Simulation summary

Q: What does r2SCAN+rVV10 give for the reaction Si-O + HCl → Si-Cl + H-O of one molecule with one Si-O bond in amorphous SiO2 (at one 1.63 Å bond picked for a low product, with the attacked Si bonded to 4 O, and the leaving O to 2 Si at an angle of 143° to the bond) (remark: this method missed its lab check on reaction energies; a learned potential made the glass)?
A: The ΔE$_{rxn}$ (vs. free molecule + empty glass, negative = favourable) is -0.41 eV.

Task: estimate the r2SCAN+rVV10//rev-vdW-DF2 result for the reaction MoF$_{6}$* + Zn* → MoF$_{5}$* + ZnF* on the Mo(110) surface (remark: this method puts whole depositions too far uphill; an adsorbed state has a lower form, perhaps behind a barrier).
Answer: ΔE$_{rxn}$ (species adsorbed separately) -1.55 eV

Task: estimate the r2SCAN+rVV10 result for the reaction Hf-O + H2 → Hf-H + H-O of one molecule with one Hf-O bond in a-HfO$_{2}$ (single 1.92 Å bond picked for low TS energy, attacked Hf 7-fold coordinated by O, leaving O 2-fold coordinated by Hf, bond angle at that O 113°) (remark: this method missed its lab check on reaction energies; a learned potential made the glass; other bonds change too; the search is unsure in glasses with a metal; the attacked bond doesn't fully break).
Answer: ΔE$_{rxn}$ (vs. free molecule + empty glass, negative = favourable) 0.27 eV

Task: estimate the optB88-vdW//rev-vdW-DF2 result for SiHOC(CF$_{3}$)(CHC(CF$_{3}$)(O))* → SiOC(CF$_{3}$)(CHC(CF$_{3}$)(O))* + H* on Ir(211) (remark: not checked against measurements).
Answer: ΔE$_{rxn}$ (species adsorbed separately) -1.11 eV

Q: What does r2SCAN+rVV10 give for the reaction SiMe3(NHSiMe3) → SiMe3* + NHSiMe3* (SiMe3(NHSiMe3) = hexamethyldisilazane) on bare Ru(0001) slab (1.01 nm² supercell) (remark: not checked against measurements)?
A: The reaction energy from the separated reactants to the adsorbed products is -2.01 eV.

Q: What does rev-vdW-DF2 give for the elementary step NH$_{3}$(ads) + O(ads) → NH$_{2}$(ads) + OH(ads) on the Al-terminated (110) surface of Al$_{3}$Ta (remark: not checked against measurements)?
A: The ΔE$_{rxn}$ (species adsorbed separately) is -0.24 eV.

Q: What does HSE06-D3(BJ)//r2SCAN+rVV10 with a ωB97M-V cluster correction give for the etch step (*Ge)SiF3 → *GeF + SiF2(g) (SiF2 leaving; once the site has reacted with 2 F2) on Si$_{0.5}$Ge$_{0.5}$(100)-2×1 capped with one F per dimer atom (Si site, starting bonds (Å): F 1.56, F 1.59, F 1.59, Ge 2.36, cell 1.22 nm²) (remark: r2SCAN+rVV10 missed its lab check on desorption; one random arrangement of the alloy; other bonds change too)?
A: The ΔE$_{r}$ for forming the separated products is 3.12 eV.

Task: estimate the PBE0-D3(BJ) on r2SCAN+rVV10 geometries result for the reaction Hf-O + HCl → Hf-Cl + H-O of one molecule with one Hf-O bond in a-HfSiO$_{4}$ (one site selected for low TS energy, d(Hf–O) = 2 Å, ∠Hf–O–Si = 164°, attacked Hf with 6 O neighbors, leaving O with 1 Si and 1 Hf) (remark: the same calculation in r2SCAN+rVV10 missed its lab check on reaction energies; a learned potential made the glass; other bonds change too; the search is unsure in glasses with a metal; the molecule falls apart with no barrier; the attacked bond doesn't fully break).
Answer: ΔE$_{rxn}$ (vs. free molecule + empty glass, negative = favourable) -0.97 eV

Q: What does HSE06-D3(BJ)//r2SCAN+rVV10 give for the reaction N-H* + MoO2Cl2 → N-MoO2Cl* + HCl at a full inhibitor layer of benzenethiol (bound by PhSH + NH2* → C6H5S* + NH3; 3.4 per nm²), less one molecule per cell, on a-Si$_{3}$N$_{4}$ with an areal density of 4.3 per nm² for NH$_{2}$ and 4.3 per nm² for NH (1.16 nm² supercell) (remark: not checked against measurements; its edge-sharing tetrahedra may be unusually reactive; one patch of a glass that a learned potential made; other bonds change too; the slab has a lower form)?
A: The reaction energy from the separated reactants to the adsorbed products is -0.89 eV and the reaction energy to the fully separated products, referenced to the separated reactants is -0.12 eV.

Task: estimate the rev-vdW-DF2 result for I atom transfer from adsorbed SiI$_{3}$ to the Si-terminated CoSi$_{2}$(111) surface, leaving SiI$_{2}$* (remark: not checked against measurements).
Answer: ΔE$_{rxn}$ (species adsorbed separately) -0.42 eV

Task: estimate the r2SCAN+rVV10//rev-vdW-DF2 result for Rh(CH$_{2}$CHCH$_{2}$)(CH$_{2}$CHCH)(ads) → Rh(CH$_{2}$CHCH$_{2}$)(ads) + CH$_{2}$CHCH(ads) on Rh(111) (remark: this method puts whole depositions too far uphill; the slab's lower magnetic state isn't used).
Answer: ΔE$_{rxn}$ (species adsorbed separately) 0.45 eV

Task: estimate the r2SCAN+rVV10//rev-vdW-DF2 result for breakdown of CH$_{3}$C(CH$_{3}$)N already adsorbed on N/Ti-terminated TiN(100) into CH$_{3}$CN* and CH$_{3}$* (remark: not checked against measurements).
Answer: ΔE$_{rxn}$ (species adsorbed separately) 0.77 eV